{"formula": "WMo2SiN2", "sg": "P4mm, No. 99", "xc": "BEEF-vdW", "formation energy per atom [eV/atom]": -0.1}
{"formula": "BaSeCl", "sg": "C2/m, No. 12", "xc": "PBEsol", "formation energy per atom [eV/atom]": -2.0}
{"formula": "CoCuAl4", "sg": "C2/m", "xc": "BEEF-vdW", "formation energy per atom [eV/atom]": -0.2}
{"formula": "Y9Al3SO2", "sg": "P-3m1, No. 164", "xc": "r2SCAN", "formation energy per atom [eV/atom]": -1.3}
{"formula": "CaGa2SiO6", "sg": "Cc, No. 9", "xc": "HSE06", "formation energy per atom [eV/atom]": -2.5}
{"formula": "Na3MnO4", "sg": "I-42m", "xc": "PBEsol", "formation energy per atom [eV/atom]": -1.6}
{"formula": "Ni3Au3Ga2", "sg": "Pmmm, No. 47", "xc": "MACE-MPA-0 (machine-learned potential)", "formation energy per atom [eV/atom]": -0.1}
{"formula": "PbMg5S4Se2", "sg": "P3m1, No. 156", "xc": "LDA", "remark": "doubtful: it includes the strain energy of another functional's geometry", "formation energy per atom [eV/atom]": -1.2}
{"formula": "Y2Au2ZnHg2", "sg": "P-1", "case": "P-1 order with 25% unlike pairs", "xc": "PET-MAD-S 1.6 (machine-learned potential)", "formation energy per atom [eV/atom]": -0.6}
{"formula": "MgCd2ZnSe4", "sg": "P-42m, No. 111", "xc": "r2SCAN", "formation energy per atom [eV/atom]": -0.9}
{"formula": "MgTi3Fe4", "sg": "R-3m, No. 166", "xc": "SevenNet-0 (machine-learned potential)", "formation energy per atom [eV/atom]": -0.3}
{"formula": "Ge3ZnS4", "sg": "R-3m, No. 166", "xc": "PET-MAD-S 1.6 (machine-learned potential)", "formation energy per atom [eV/atom]": -0.3}
{"formula": "SnPt2S4Se2", "sg": "P3m1", "xc": "SevenNet-0 (machine-learned potential)", "remark": "doubtful: it includes the strain energy of another functional's geometry", "formation energy per atom [eV/atom]": -0.3}
{"formula": "SbGaO3", "sg": "Cm", "xc": "r2SCAN+rVV10", "remark": "doubtful: it includes the strain energy of another functional's geometry", "formation energy per atom [eV/atom]": -1.8}
{"formula": "WTa3S8", "sg": "P-6m2, No. 187", "xc": "rev-vdW-DF2", "formation energy per atom [eV/atom]": -1.1}
{"formula": "ordered Hf0.25Zr0.75O2", "sg": "C222, No. 21", "xc": "LAK", "remark": "doubtful: it includes the strain energy of another functional's geometry", "formation energy per atom [eV/atom]": -3.8}
{"formula": "Nb3Cr", "sg": "C2/m, No. 12", "xc": "RPA@r2SCAN", "formation energy per atom [eV/atom]": 0.1}
{"formula": "TiPSe", "sg": "Immm, No. 71", "xc": "PET-OMat-S (machine-learned potential)", "formation energy per atom [eV/atom]": -0.9}
{"formula": "Mo8Co", "sg": "I4/mmm, No. 139", "xc": "LDA", "remark": "doubtful: it includes the strain energy of another functional's geometry", "formation energy per atom [eV/atom]": 0.1}
{"formula": "Cr3Fe2Co2", "sg": "Cm", "xc": "PET-OMat-S (machine-learned potential)", "formation energy per atom [eV/atom]": 0.1}
{"formula": "TiNi3Si2", "sg": "C2/m", "xc": "HSE06", "formation energy per atom [eV/atom]": -0.6}
{"formula": "Hg5SeTe4", "sg": "I-4m2", "xc": "vdW-DF2", "formation energy per atom [eV/atom]": -0.1}
{"formula": "Sr2ZrNbO6", "sg": "I4/m, No. 87", "xc": "SevenNet-0 (machine-learned potential)", "formation energy per atom [eV/atom]": -3.0}
{"formula": "Ca2LaCuSe4", "sg": "Cmmm", "xc": "PBEsol+D3", "remark": "doubtful: it includes the strain energy of another functional's geometry", "formation energy per atom [eV/atom]": -1.6}
{"formula": "GeO2", "sg": "C2/m, No. 12", "expt.": "GeO2 (phase not stated): formation enthalpy = -535 kJ/mol, or -1.85 eV/atom", "xc": "HSE06", "formation energy per atom [eV/atom]": -1.6}
{"formula": "InPTe", "sg": "C2/m", "xc": "rev-vdW-DF2", "formation energy per atom [eV/atom]": 0.0}
{"formula": "BaSrMnO4", "sg": "I4mm", "xc": "MS-PBEl", "remark": "doubtful: it includes the strain energy of another functional's geometry", "formation energy per atom [eV/atom]": -2.4}
{"formula": "GaVO4", "sg": "P2/c, No. 13", "xc": "PBEsol", "formation energy per atom [eV/atom]": -2.2}
{"formula": "Hf3V3GeSi2", "sg": "P-62m, No. 189", "xc": "LDA", "formation energy per atom [eV/atom]": -0.6}
{"formula": "CrRu3", "sg": "Imm2, No. 44", "xc": "RPA@r2SCAN", "formation energy per atom [eV/atom]": 0.0}
{"formula": "LiSnCl3", "sg": "P1, No. 1", "xc": "PBEsol", "formation energy per atom [eV/atom]": -1.3}
{"formula": "Bi4In4Se8TeS3", "sg": "Pm", "xc": "PET-MAD-S 1.6+D3(BJ) (machine-learned potential)", "formation energy per atom [eV/atom]": -0.6}